- BaWO4 [P21/c], (010) surface, ending in half a plane of O over half a plane of O, O, O, BaW, half a plane of O and O, from the bulk band edges: DFT-r2SCAN EA 2.70 eV
- alpha-quartz silicon(IV) oxide, Hf_Si-V_O pair: PBE0 acceptor ionization energy (0/-) 7.47 eV
- SrMgAu2Ga2 [#164], (10-10) facet, half a layer of SrMg termination above AuGa: DFT-r2SCAN surface energy σ 1.13 J/m²
- SrCu2O3 [Cmmm], (111) surface, ending in O over Cu, from the bulk band edges: DFT-r2SCAN ionisation energy 4.64 eV
- GaAs, N migration by the interstitial mechanism, zinc-blende, charge -1: RPA+ on HSE06's orbitals (remark: The program warned of gap_may_close) migration energy for three-dimensional diffusion 1.66 eV
- Ta1−xMox (x = 0.5) [#229], random-alloy phase: DFT-r2SCAN V/N 16.7 Å³ per atom
- tetragonal dimagnesium titanate, H_i, under the most favorable growth conditions for the defect: r2SCAN with HSE06 band edges E_f(q = +1, E_F = E_VBM) -1.99 eV, E_f(q = 0, E_F = E_VBM) 1.99 eV, E_f(q = -1, E_F = E_VBM) 7.18 eV
- YF3 [P63/m], Zr on Y's site: DFT-HSE06 ε(2-/3-) − E_v 10.13 eV, E_c − ε(2-/3-) 0.30 eV
- Ca0.369Sr0.631O [Fm-3m], random alloy: DFT-HSE06 calculated energy gap including spin-orbit interaction 4.91 eV, calculated E_g (direct) 5.09 eV, calculated bowing constant of the band gap 0.23 eV
- C5A3 (C5A3), (010) facet, 2 O (out of CaO2) termination above half a layer of Al2O2, Ca (out of CaO2) and 2 O: DFT-r2SCAN height of occupied surface states above the valence-band maximum (VBM) 1.32 eV, surface LUMO depth below the bulk conduction band minimum 0.66 eV, scalar surface stress ½ Tr f (positive if tensile) 0.3 N/m
- chalcopyrite AgInSe2 [I-42d], Mn on In's site: r2SCAN+rVV10 with HSE06 band edges (remark: further charges may be stable) no. of unpaired electrons for defect charge 0 4, no. of unpaired electrons for defect charge -1 5
- calcium gallium sulfide [#70], S_Ga, lattice site 32h, frac. coords 0.12 0.26 0.75, in the growth limit where the defect forms most readily: r2SCAN with HSE06 band edges ΔH_f (E_F = E_VBM + E_g/2) 2.17 eV